Computed values

Formula  Space group  System  Theory  Remark  Lowest optical-branch frequency at the BZ center (negative for an imaginary mode) [cm^-1]
K2HgSnSe4  I-42m  +3% biaxial strain in the (001) plane, other dimensions held  PET-MAD-S 1.6 (machine-learned potential)  -  32.76
Ga2AlBSb4  P3m1, no. 156  +2% biaxial strain parallel to (0001)  DFT (PBEsol)  -  36.56
Ga7AlTe8  P3m1, no. 156  -  r2SCAN+D3(BJ)  -  11.39
SnGeSe4  C2, no. 5  -  vdW-DF2  doubtful: it relaxed to a cell whose proportions differ from the given one's by over 8%  26.07
T′-La2CuO4  -  (110) biaxial strain, ε∥ = +3%, ε⊥ = 0  r2SCAN meta-GGA  -  99.56
A15 V3Pt  -  -  r2SCAN meta-GGA  -  94.10
ScInW2N6  Pm, no. 6  -1% biaxial strain parallel to (100)  DFT (PBEsol)  -  49.69
Ga2Al2As3Sb  C2, no. 5  (001) biaxial strain, ε∥ = -3%, ε⊥ = 0  r2SCAN meta-GGA  -  74.54